Computed values

Formula  Space group  System  Functional  NQCC of ¹¹⁵In [MHz]  Quadrupolar asymmetry parameter η$_{Q}$  Voronoi spin population of the atom [electrons]  s-orbital spin population in the atom's PAW sphere [electrons]  net p-electron spin within the atom's projector augmented-wave sphere [electrons]  Atomic d spin population ρ$_{d}$ (PAW sphere) [electrons]
bixbyite In$_{2}$O$_{3}$  Ia-3, No. 206  N dopant on an O site adjacent to a Ga dopant on an In site, charge 0, spin 1/2, on the In site with 6 O at a mean 2.19 Å, about C1 symmetry, nucleus: In with 5 O at 2.10 to 2.22 Å and 1 N at 2.49 Å, 2.49 Å from the atom with the most spin  HSE06  -129  0.59  0.013  -0.007  0.003  0.012